NiAl$_{0.5}$Ga$_{0.5}$ (Pm-3m), random alloy
functional: r²SCAN
mean nearest neighbour distances (Ni–Al): 2.49 Å
mean nearest neighbour distances (Ni–Ga): 2.49 Å